DFT results

With r2SCAN+SOC, we obtain for the tungsten diboride(11-20) surface (space group R-3m) (9.0 Å thick) a work function Φ of 4.97 eV.

Calculations on the InAg4Au(100) surface (space group C2/m) (4.3 Å thick) with r2SCAN+SOC (remark: doubtful: it includes the strain energy of another functional's geometry) yield a γ_surf of 0.99 J/m^2.

Calculations on In4Au4Ag5Ni3 (space group P-43m) with LDA (remark: doubtful: it includes the strain energy of another functional's geometry) yield a ΔHf of -0.03 eV per atom.

Calculations on the point defect P_Se (site 3 of 4) in ordered Hf0.75Ti0.25Se2 (space group P-3m1) (1 of 24 replaced) with PET-OMat-S+D3(BJ) (machine-learned potential) yield a substitutional energy of 1.52 eV.

Calculations on BiY4Mg3 (space group R-3m) with PET-MAD-S 1.6 (machine-learned potential) yield a ΔHf of -0.31 eV per atom.

With AM05, we obtain for the point defect Rh_Sn (q = 0) in SnNiRhLaSb (space group P4/nmm) (30-atom supercell) a density of states N(E) averaged over approximately EF ± 0.4 eV of 0.730 states/eV per atom.

Calculations on a (101) film of Rh5Al (about 11 Å thick ({331} on the underlying cubic axes), with Cu for the outermost Rh) with r²SCAN yield a density of states N(E) averaged over approximately EF ± 0.2 eV of 1.094 states/eV per atom.

With r2SCAN+SOC, we obtain for CdCoO2 (space group P4/mmm) a calculated VBM–CBM gap of 0.00 eV.